First-principles data

We ran DFT-LDA on zinc-blende GaAs (F-43m) and found that its hole mass (harmonic mean over directions) is 0.064 m_e. As measured, it has a hole mass of 0.48 m_e (density-of-states). We ran DFT-LDA on AuCuO (Cmme) (at p = 1.5 GPa) (remark: doubtful: the gap is so narrow that the bands may be inverted) and found that its hole mass (harmonic mean over directions) is 0.081 m_e. When ordered Ge0.5Si2.5N4 (I-4) is calculated with GGA-PBEsol (remark: doubtful), the hole mass (harmonic mean over directions) is 1.281 m_e. When a two-dimensional crystal of ZrPtS2Se2 (in-plane uniaxial ε = +3%, ⊥ shortest lattice translation) is calculated with revPBE (remark: doubtful), the hole mass (harmonic mean over directions) is 0.365 m_e. When Al2SeS (P3m1) (+3% biaxial strain in the (0001) plane) is calculated with r2SCAN+D3(BJ), the hole mass (harmonic mean over directions) is 0.576 m_e and the mean in-plane stress, positive in tension is 3.669 GPa. We ran GGA-PBE on GaAlO3 (R3c) (+1.6% biaxial strain parallel to (0001)) and found that its hole mass (harmonic mean over directions) is 1.855 m_e, its energy relative to the unstrained cell is 6.804 meV/atom and its mean in-plane stress, positive in tension is 7.451 GPa. When NaLi2F3 (I4/mmm) (+2% uniaxial strain along [001]) is calculated with GGA-PBEsol, the hole mass (harmonic mean over directions) is 2.318 m_e. We ran GLLB-SC on W3MoSe8 (Pmm2) and found that its hole mass (harmonic mean over directions) is 0.917 m_e. We ran GLLB-SC on InGa3Se4 (Cm) and found that its hole mass (harmonic mean over directions) is 0.294 m_e. We ran GGA-PBEsol on Cs2CdSnBr5Cl (Amm2) (at 2 GPa) (remark: doubtful: the gap is so narrow that the bands may be inverted) and found that its hole mass (harmonic mean over directions) is 0.180 m_e. When Mg2SnGeO6 (R3) (+1.6% uniaxial strain along [1-100], other dimensions held) is calculated with vdW-DF-C09 (remark: doubtful), the hole mass (harmonic mean over directions) is 1.944 m_e. When ordered Ge0.5Si0.5O2 (I-4) (+1.2% biaxial strain parallel to (110)) is calculated with GGA-PBE (remark: doubtful), the hole mass (harmonic mean over directions) is 4.736 m_e. When CdMgSSe (P3m1) (+1% biaxial strain parallel to (11-20)) is calculated with rSCAN, the hole mass (harmonic mean over directions) is 0.475 m_e. We ran GGA-PBE on cotunnite-type SrH2 (Pnma) and found that its hole mass (harmonic mean over directions) is 3.692 m_e. We ran GFN1-xTB (tight binding) on SnSi9 (I-4) (on the lattice of GeSi9) and found that its hole mass (harmonic mean over directions) is 0.275 m_e. When NaSr2Ta3O10 (P4/mmm) is calculated with GGA-PBE (remark: doubtful), the hole mass (harmonic mean over directions) is 2.007 m_e.